compound & system & functional & remark & XPS chemical shift of Hf 4f7/2 from the substrate component [eV] \\
\hline
fluorinated monoclinic HfO2(-111), with 18.3 F per nm² & surface Hf atom (bonded to 5 F and 3 O; 2.0 Å below the adsorbate-free surface's top heavy atom) beside intact adsorbed acetylacetone (enol), coverage 0.76 per nm² & HSE06 ΔSCF on r2SCAN+rVV10 geometries & its lab check passed, but had no case like this; the surface is metastable, as it has a lower form; a bond of the surface opens; less sure for a transition metal in a compound & 0.95 \\